r²SCAN+U predicts that MnTcO3 (R3c) has an energy advantage of parallel spin alignment over the best alternative arrangement of -166 meV per magnetic atom.